formula; case; method; remark; result
adsorbate-free Al(111) surface; ordered monolayer of the thiol C7H8S (R-SH → RS* + ½ H2, R = benzyl), areal density 3.63 nm⁻², 1-molecule supercell; rev-vdW-DF2; -; "mean count of surface attachment bonds 2 per molecule; average S(molecule)–Al(surface) bond distance 2.44 angstrom"
bare Ta(110); ordered monolayer of the carboxylic acid C13H26O2 (R-COOH → RCOO* + ½ H2, R = dodecyl), 5.21 molecules per nm², 2 per cell; rev-vdW-DF2; a carboxylate has bent over, and binds through its carbon too; mean count of surface attachment bonds 8 per molecule
bare monoclinic ZrO2(001) substrate; ordered monolayer of the phosphonic acid C6H7O3P (R-PO(OH)2 → RPO3H* + H*, R = phenyl, H* on a surface anion), areal density 3.73 nm⁻², 1-molecule supercell; rev-vdW-DF2; includes a rearrangement of the surface; "mean count of surface attachment bonds 3 per molecule; average O(molecule)–Zr(surface) bond distance 2.33 angstrom"
adsorbate-free Pt(111) surface; ordered monolayer of the sulfonic acid C6H6O3S (R-SO3H → RSO3* + ½ H2, R = phenyl), areal density 5 nm⁻², 2-molecule supercell; rev-vdW-DF2; includes a rearrangement of the surface; "mean count of surface attachment bonds 3 per molecule; average O(molecule)–Pt(surface) bond distance 2.28 angstrom"
unpassivated (10-10) face of wurtzite ZnO; ordered monolayer of the thiol C2H6S (R-SH → RS* + H*, R = ethyl, H* on a surface anion), areal density 2.98 nm⁻², 1-molecule supercell; rev-vdW-DF2; -; "mean count of surface attachment bonds 2 per molecule; average S(molecule)–Zn(surface) bond distance 2.40 angstrom"